DFT (PBE) predicts that NiCr2Ta3Si3 (space group Amm2) has a net magnetization of 0.0 μB per atom. r²SCAN+D4 gives LiI3 (space group R32) a net magnetization of 0.0 μB per atom. r²SCAN+rVV10 gives K2Ge2Se5 (space group C2/c) a net magnetization of 0.0 μB per atom. DFT (r2SCAN) predicts that TlSnF3 (space group R3m) has a net magnetization of 0.0 μB per atom. DFT (r2SCAN) gives CsRbBr6 (space group P21/m) a net magnetization of 0.0 μB per atom. r²SCAN+rVV10 predicts that chalcopyrite NaPN2 (space group I-42d) has a net magnetization of 0.0 μB per atom. r²SCAN+rVV10 gives Na2LiGa3Te6 (space group I-42d) a net magnetization of 0.0 μB per atom. DFT (r2SCAN) gives PaBC (space group Cmcm) a net magnetization of 0.0 μB per atom. r²SCAN+rVV10 gives Y2AsI2 (space group P-3m1) a net magnetization of 0.0 μB per atom. r²SCAN+rVV10 predicts that Pt2RbS3 (space group R-3m) has a net magnetization of 0.0 μB per atom. DFT (r2SCAN) predicts that CaPb2TeO6 (space group R-3) has a net magnetization of 0.0 μB per atom. DFT (PBEsol) predicts that IrCu3Ca4N4 (space group Cmmm) has a net magnetization of 0.0 μB per atom. DFT (r2SCAN) gives Ga3ZnCa2 (space group P6/mmm) a net magnetization of 0.0 μB per atom. DFT (r2SCAN) gives SrAg2Si2 (space group I4/mmm) a net magnetization of 0.0 μB per atom. DFT (r2SCAN) gives BaTl2F4 (space group I4/mmm) a net magnetization of 0.0 μB per atom. r²SCAN+rVV10 gives Tl2PdPo2 (space group Pbam) a net magnetization of 0.0 μB per atom. DFT (r2SCAN) predicts that Li2Ge4O9 (space group Pca2_1) has a net magnetization of 0.0 μB per atom. r²SCAN+U predicts that ULi3O4 (space group Pm-3m) has a net magnetization of 0.0 μB per atom. r²SCAN+rVV10 gives Ga2CaI4 (space group C2/m) a net magnetization of 0.0 μB per atom. r²SCAN+rVV10 predicts that Li4SrBi2Te (space group P4/mmm) has a net magnetization of 0.0 μB per atom. DFT (PBEsol) gives Ga4Ta (space group Im-3m) a net magnetization of 0.0 μB per atom. DFT (r2SCAN) predicts that Cs3(CO3)F (space group R-3c) has a net magnetization of 0.0 μB per atom. DFT (PBEsol) gives Be2Pd2Sc (space group I4/mmm) a net magnetization of 0.0 μB per atom. DFT (r2SCAN) gives Pd2Na (space group P6/mmm) a net magnetization of 0.0 μB per atom. DFT (r2SCAN) predicts that SrGa2Se4 (strontium selenogallate) (space group P4/nbm) has a net magnetization of 0.0 μB per atom. hybrid DFT (HSE06) predicts that γ-calcium orthogermanate has a net magnetization of 0.0 μB per atom. DFT (r2SCAN) gives RbAsS2 (space group Cc) a net magnetization of 0.0 μB per atom. r²SCAN+rVV10 gives AgIn4 (space group P4/mcc) a net magnetization of 0.0 μB per atom. DFT (r2SCAN) predicts that PbSr (space group Cmcm) has a net magnetization of 0.0 μB per atom. r²SCAN+rVV10 gives Sn2CrTlSe6 (space group P-31m) a net magnetization of 0.0 μB per atom. r²SCAN+rVV10 predicts that InBr3 (indium(III) bromide) (space group R-3c) has a net magnetization of 0.0 μB per atom. DFT (r2SCAN) gives Li2CaSiO4 (lithium calcium silicate) (space group Cm) a net magnetization of 0.0 μB per atom.